{"compound": "AuBrF2", "space_group": "No. 52", "system": "Au-197 Moessbauer spectrometry", "method": "r²SCAN+rVV10", "quadrupole splitting (Au) [mm/s]": -0.90, "field gradient Vzz (Au) [×10²¹ V/m²]": -8.49, "field gradient's asymmetry (Au)": 0.07}
{"compound": "Ti4PdPt", "space_group": "No. 123", "method": "DFT (r2SCAN)", "field gradient Vzz (Pt) [×10²¹ V/m²]": -23.6, "field gradient's asymmetry (Pt)": 0.00}
{"compound": "BiCuO2", "space_group": "No. 11", "system": "antisite Cu on the Bi sublattice, Δμ at the growth limit of lowest defect ΔH_f", "method": "r²SCAN+rVV10 with HSE06 band edges", "formation energy with Fermi level in mid gap [eV]": 0.95}
{"compound": "V5MoCr4", "space_group": "No. 123", "method": "r²SCAN + SOC", "magnetic anisotropy constant [MJ/m³]": -0.098, "magnetic anisotropy energy [meV per magnetic atom]": -0.0089}